DFT results

At the r2SCAN+D3(BJ) level, triclinic ZnInGaTe3S (P1) shows a formation energy of -0.55 eV per atom.
At the DFT (PBEsol) level, cubic TaOs2In (Fm-3m) shows a lattice constant a of 6.345 Å, a density of 17.58 g/cm³ and a mean distance to the nearest neighbour of 2.748 Å.
According to MACE-MPA-0 (machine-learned potential), trigonal K3YNb2O8 (P-3m1) (remark: without LO-TO splitting) has a highest zone-center phonon frequency of 860 cm⁻¹.
According to OFR2, orthorhombic TiTaRu2 (Cmcm) (remark: doubtful: the average over energy may be far from the value at the Fermi level itself, and can even change the other way) has a density of states within about 0.2 eV of the Fermi level of 1.023 states/eV per atom.
According to DFT (LDA), RuPt3 (Pmmm) (on the lattice of RuIr3) has a density of states within about 0.2 eV of the Fermi level of 1.159 states/eV per atom.
At the DFT (r2SCAN) level, tetragonal barium tungstate ((001) plane strained biaxially by -2%) shows an energy relative to the unstrained cell of 4.929 meV/atom and a mean in-plane stress, positive in tension of -2.405 GPa.
At the MACE-MPA-0 (machine-learned potential) level, monoclinic Mg3Zn2S3Se2 (Cm) shows a volume of 23.5 Å³ per atom.
According to DFT (r2SCAN), cubic Al3InN4 (P-43m) has a static dielectric constant of 8.9.
At the DFT (r2SCAN) level, InGa5P5Sb (P3m1) (+1.2% biaxial strain in the (0001) plane) shows a volume of 22.9 Å³ per atom.
At the DFT (PBEsol) level, monoclinic yttrium niobate (P2/c) shows a hole mass (harmonic mean over directions) of 1.722 m_e, a shear modulus (Hill average) of 69.50 GPa, a Young's modulus (Hill average) of 182.2 GPa, a Poisson's ratio (Hill average) of 0.311 and a longitudinal speed of sound in a polycrystal of 6.693 km/s.
According to DFT (LDA), tetragonal In4BiSb2Se (I-42m) has a volume of 34.2 Å³ per atom.
At the HISS level, tetragonal SrRu2GeAs (I4mm) ((001) plane strained biaxially by +3%) shows a density of states within about 0.2 eV of the Fermi level of 0.337 states/eV per atom, an energy relative to the unstrained cell of 28.65 meV/atom and a mean in-plane stress, positive in tension of 7.831 GPa.
According to DFT (r2SCAN), cubic Ag3BiSe4 (P-43m) (remark: without LO-TO splitting) has a highest zone-center phonon frequency of 164 cm⁻¹.
According to DFT (LDA), HgZn4Se3Te2 (Imm2) has a calculated band gap of 0.36 eV.
According to DFT (PBEsol), tetragonal BeCN2 (I-4m2) (uniaxially strained by +1% along [001]) has a lowest optical phonon at the zone centre (negative if imaginary) of 356.5 cm⁻¹ and a lattice thermal conductivity across the c axis at 300 K of 66.41 W/(m K).
At the DFT (r2SCAN) level, monoclinic Zn2SnSeS3 (Cm) shows a mean electron effective mass of 0.25 electron masses.
According to DFT (r2SCAN), orthorhombic TaIrSi2 (Pmc2_1) has a calculated band gap of 0.00 eV.
According to DFT (r2SCAN), rhombohedral Cd3ZnSe4 (R3m) has a lowest optical phonon at the zone centre (negative if imaginary) of 28.18 cm⁻¹, a mean lattice thermal conductivity at 300 K of 4.465 W/(m K), a lattice thermal conductivity across the c axis at 300 K of 4.571 W/(m K) and a mean lattice thermal conductivity at 300 K with a single isotope of each element of 4.548 W/(m K).
According to DFT (r2SCAN), rhombohedral Li2MgZnH6 (R3) (under 6 GPa pressure) has a volume of 7.9 Å³ per atom.
According to OFR2, trigonal RbMoTeO6 (P312) (uniaxially strained by -0.5% along [0001]) has a density of states within about 0.2 eV of the Fermi level of 0.195 states/eV per atom.
According to hybrid DFT (HSE06), orthorhombic TaCuGaAl (Pmmm) has a calculated band gap of 0.00 eV.
At the DFT (r2SCAN) level, L12 Pt3Ag (Pm-3m) (+2% uniaxial strain along [110], other dimensions held) shows a lowest optical phonon at the zone centre (negative if imaginary) of 110.5 cm⁻¹.
At the DSH level, monoclinic BaSrTiS4 (P2_1/m) shows a calculated band gap of 3.95 eV.
At the DFT (r2SCAN) level, orthorhombic Sr2K2AsPO8 (Amm2) (remark: doubtful) shows a hole mass (harmonic mean over directions) of 6.614 m_e.